We ran hybrid DFT (HSE06) on a neutral aluminum vacancy defect (next to 4 Al, 4 Ta and 4 Ti) in Al3 Ta1 Ti2 (Cmmm) (36-atom cell) and found that its density of states within about 0.4 eV of the Fermi level is 0.513 states/eV per atom.
When a zinc atom occupying an aluminum lattice site in Al3 La2 Pt1 (R$\bar{3}$m) (1 in 12) is calculated with hybrid DFT (HSE06), the density of states within about 0.4 eV of the Fermi level is 0.461 states/eV per atom.